First-principles data

MoNCl3 adsorbed on the Mo/N-terminated (001) surface of β-Mo2N / rev-vdW-DF2 / shortest bond from adsorbate Mo to surface Mo: 2.76 Å / shortest bond from adsorbate Cl to surface Mo: 2.46 Å / shortest bond from adsorbate N to surface Mo: 2.02 Å / longest Mo-Cl bond length within the adsorbate: 2.63 Å / Mo-N bond length within the adsorbate: 1.75 Å
Mo(OH)Cl4 on Mo(111) / rev-vdW-DF2 (remark: some starts fell apart, so it may be short-lived) / shortest bond from adsorbate Mo to surface Mo: 2.86 Å / shortest bond from adsorbate Cl to surface Mo: 2.47 Å / shortest bond from adsorbate O to surface Mo: 1.99 Å / longest Mo-Cl bond length within the adsorbate: 2.63 Å / Mo-O bond length within the adsorbate: 2.10 Å / O-H bond length within the adsorbate: 0.98 Å
adsorbed Mo(CH3NCH2) on Si-terminated Mo3Si(110) / rev-vdW-DF2 / shortest bond from adsorbate Mo to surface Mo: 2.37 Å / shortest bond from adsorbate Mo to surface Si: 2.60 Å / shortest bond from adsorbate N to surface Si: 1.87 Å / Mo-C bond length within the adsorbate: 2.19 Å / longest C-H bond length within the adsorbate: 1.10 Å / Mo-N bond length within the adsorbate: 2.17 Å